Simulation summary

When interstitial H next to a Se-for-As substitution (H_{i}–Se_{As}) in zinc blende gallium(III) arsenide (F-43m) (charge 0, atom: As with 4 Ga at 2.42 to 2.46 Å, 3.0 Å from the defect) is calculated with PBEsol ΔSCF on r2SCAN geometries (remark: such values missed their lab check; one k-point can split like atoms by about 0.3 eV), the ΔBE(As 3d) vs. defect-free bulk is -0.13 eV.